{"compound": "L10 TiGa", "space_group": "No. 123", "method": "r²SCAN", "bulk elastic modulus [GPa]": 128}
{"compound": "AgCuZnSiTe4", "space_group": "I-4", "system": "temperature: 300", "method": "Boltzmann equation in r2SCAN+rVV10", "mean κ_lat at T = 300 K obtained by solving the phonon Boltzmann equation with r2SCAN force constants [W/mK]": 3.36, "300 K lattice thermal conductivity (LTC) in the lowest-κ direction from r2SCAN Boltzmann transport calculations [W/mK]": 3.01, "ratio of maximum to minimum directional lattice thermal conductivity at 300 K from the Boltzmann transport equation with the r2SCAN functional": 1.17, "r2SCAN+vdW average phonon linewidth-to-frequency ratio at 300 K [%]": 1.8}